DFT results

Within r²SCAN, orthorhombic MoO$_{5}$Sn in Pmc2$_{1}$ (remark: doubtful) is found to have a CBM effective mass of 1.77 m_0.
Within PBEsol, a (010) slab of orthorhombic TiSi (titanium monosilicide) in Cmmm (t$_{film}$ = 8.3 Å) is found to have a density of states within about 0.2 eV of the Fermi energy of 0.854 states/eV per atom.
Within PBEsol, Al incorporated on the Bi sublattice in hexagonal Ba3BiN in No. 194 (16.7% Al doping) is found to have a total spin moment per cell of 1.999 Bohr magnetons and a maximum spin magnetic moment on a single atom of 0.164 Bohr magnetons.
Neutral V$_{\mathrm{P}}$ in cubic Ca$_{3}$Cl$_{3}$P in Pm-3m (28-atom simulation cell) was studied in PBE, where its average displacement of first-nearest-neighbor atoms away from the defect site equals 0.055 Å and its maximum atomic displacement in the host lattice equals 0.055 Å.